First-principles data

Zn₂CdS₂Se in P3m1 (+2.4% biaxial strain in the (0001) plane, other dimensions held) was studied in mBJ, where its harmonic average of the effective mass of holes over crystal directions equals 0.568 mₑ.
Within LAK, RbCuF3 in Pm-3m is found to have a computed bandgap of 0.00 eV.
Sn₂Rb₂Cl₃I₃ in Pmmm was studied in LAK, where its computed direct band gap equals 0.347 eV.
Within SevenNet-0 (machine-learned potential), Ag2PtNi in P3m1 is found to have a compression modulus of 144 GPa.